DFT results

crystal & functional & remark & thermochemical threshold at 0 K [eV] \\
\hline
gas-phase dissociative electron attachment e⁻ + SeMe(iPr) → SeMe⁻ + iPr & r2SCAN-D4//ωB97X-D3(BJ) & not checked against measurements & 0.63 \\
gas-phase dissociative ionization e⁻ + W(O)Me2 → W(O)Me + CH3⁺ + 2 e⁻ & CCSD(T)//ωB97X-D3(BJ) & not checked against measurements; a ground state's spin is unsure & 13.02 \\
gas-phase dissociative electron attachment e⁻ + Mg(OH)(OEt) → Mg(OH) + OEt⁻ & PBE0-D3(BJ)//ωB97X-D3(BJ) & not checked against measurements & 2.28 \\
gas-phase dissociative electron attachment e⁻ + HfMe(OMe) → Hf(OMe) + CH3⁻ & ωB97M-V//ωB97X-D3(BJ) & not checked against measurements & 2.88 \\